Calculated properties

compound, space group, case, method, remark, result
the Ta vacancy on Si/Ta-terminated CuAl2-type Ta2Si(101), -, "ideal cut, lowest-energy termination", RPBE + transition-state theory with r2SCAN vibrations, the same calculation in r2SCAN missed its lab check on pure metals' adatoms; a lower path may exist; uses lower magnetic states in which it wasn't relaxed; this ideal face wouldn't be stable in equilibrium, log10 of the defect diffusion coefficient in cm²/s at 300 °C perpendicular to [-1-11] -29.3
Al8Mo3, C2/m, "interstitial Al, cell with β = 101°", r2SCAN + transition-state theory with r2SCAN vibrations, this method missed its lab check on diffusion in compounds, log10 of the defect diffusion coefficient along the a axis in cm²/s at 300 °C -12.7
the Ru adatom on Ru/Si-terminated CsCl-type RuSi(110), -, ideal cut, PBEsol + transition-state theory with r2SCAN vibrations, the same calculation in r2SCAN missed its lab check on pure metals' adatoms; its lowest form is Ru on Si's site plus Si adatom; uses lower magnetic states in which it wasn't relaxed, "log10 of the [001]-direction defect diffusion coefficient in cm²/s at 300 °C -13.2; log₁₀ δD (surface mass transport, cm³/s, 100 °C, along [001], stoichiometric) -65.1; log₁₀ δD (surface mass transport, cm³/s, 300 °C, along [001], stoichiometric) -45.7; log₁₀ δD (surface mass transport, cm³/s, 400 °C, along [001], stoichiometric) -40.3"
the Si vacancy on Si-terminated C49 TiSi2(021), -, ideal cut, PBEsol + transition-state theory with r2SCAN vibrations, "the same calculation in r2SCAN missed its lab check on pure metals' adatoms; another, rearranged cut of this plane is lower; this ideal face wouldn't be stable in equilibrium", "log10 of the [100]-direction defect diffusion coefficient in cm²/s at 300 °C -12.2; log₁₀ δD (surface mass transport, cm³/s, 100 °C, along [100], stoichiometric) -32.4; log₁₀ δD (surface mass transport, cm³/s, 300 °C, along [100], stoichiometric) -24.4; log₁₀ δD (surface mass transport, cm³/s, 400 °C, along [100], stoichiometric) -22.2"
Ni2Si, Pnma, Ni_Si–V_Si defect complex, r2SCAN + transition-state theory with r2SCAN vibrations, this method missed its lab check on diffusion in compounds; a lower path may exist; uses lower magnetic states in which it wasn't relaxed, log10 of the defect diffusion coefficient along the a axis in cm²/s at 300 °C -21.1
Rh vacancy on MnP-structured RhSi(001) with Si termination, -, most stable bulk-truncated termination, r2SCAN + transition-state theory with r2SCAN vibrations, this method missed its lab check on pure metals' adatoms; a lower path may exist; may depend on the cell's size; this ideal face wouldn't be stable in equilibrium, log10 of the [010]-direction defect diffusion coefficient in cm²/s at 300 °C -10.6
Sc adatom on the mixed Al–Sc termination of L1_2-type Al3Sc(100), -, most stable bulk-truncated termination, RPBE + transition-state theory with r2SCAN vibrations, the same calculation in r2SCAN missed its lab check on pure metals' adatoms; uses lower magnetic states in which it wasn't relaxed, "log₁₀(Dd / cm² s⁻¹) at 300 °C -5.5; log10(δD_s / cm³ s⁻¹) at 100 °C, stoichiometric crystal -46.4; log10(δD_s / cm³ s⁻¹) at 300 °C, stoichiometric crystal -33.4; log10(δD_s / cm³ s⁻¹) at 400 °C, stoichiometric crystal -29.8"
LuSi, Cmcm, Lu_Si–V_Si defect complex, PBEsol + transition-state theory with r2SCAN vibrations, the same calculation in r2SCAN missed its lab check on diffusion in compounds; a lower path may exist, base-10 logarithm of the b-axis defect diffusivity in cm²/s at 300 °C -34.5
"surface V_Y on YSi(010) (CrB prototype, Y termination)", -, most stable bulk-truncated termination, RPBE + transition-state theory with r2SCAN vibrations, the same calculation in r2SCAN missed its lab check on pure metals' adatoms; uses lower magnetic states in which it wasn't relaxed; this ideal face wouldn't be stable in equilibrium, "log10 of the defect diffusion coefficient in cm²/s at 300 °C perpendicular to [001] -24.4; log10 of the surface mass-transport diffusivity δD (cm³/s) at 100 °C across [001], stoichiometric crystal -51.7; log10 of the surface mass-transport diffusivity δD (cm³/s) at 300 °C across [001], stoichiometric crystal -36.8; log10 of the surface mass-transport diffusivity δD (cm³/s) at 400 °C across [001], stoichiometric crystal -32.7"
HfAl, Cmcm, Al_Hf–V_Hf defect complex, RPBE + transition-state theory with r2SCAN vibrations, the same calculation in r2SCAN missed its lab check on diffusion in compounds; its lowest form is Al vacancy plus 2 × Al on Hf's site; a lower path may exist, log10 of the defect diffusion coefficient along the a axis in cm²/s at 300 °C -17.9
Ni3Si, Pm-3m, point defect V_Ni, r2SCAN + transition-state theory with r2SCAN vibrations, this method missed its lab check on diffusion in compounds; uses lower magnetic states in which it wasn't relaxed, log10(D_defect / cm² s⁻¹) at 300 °C -11.0
Al2Ti, Cmmm, "point defect V_Ti, in the setting with a < b", r2SCAN + transition-state theory with r2SCAN vibrations, this method missed its lab check on diffusion in compounds; uses lower magnetic states in which it wasn't relaxed, log10 of the defect diffusion coefficient along the a axis in cm²/s at 300 °C -22.3
Cu adatom on Al-terminated θ-CuAl2(211), -, most stable bulk-truncated termination, r2SCAN + transition-state theory with r2SCAN vibrations, this method missed its lab check on pure metals' adatoms; a lower path may exist; this ideal face wouldn't be stable in equilibrium, log10 of the [-111]-direction defect diffusion coefficient in cm²/s at 300 °C -10.2
NiSi2, Fm-3m, point defect Ni_i, r2SCAN + transition-state theory with r2SCAN vibrations, "this method missed its lab check on diffusion in compounds; an unusually small prefactor, for which the harmonic approximation is untested", log10(D_defect / cm² s⁻¹) at 300 °C -17.3
Al2La, Fd-3m, point defect V_La, PBEsol + transition-state theory with r2SCAN vibrations, the same calculation in r2SCAN missed its lab check on diffusion in compounds, log10(D_defect / cm² s⁻¹) at 300 °C -9.0
ScAl, Pm-3m, Sc vacancy, r2SCAN + transition-state theory with r2SCAN vibrations, this method missed its lab check on diffusion in compounds, log10(D_defect / cm² s⁻¹) at 300 °C -14.5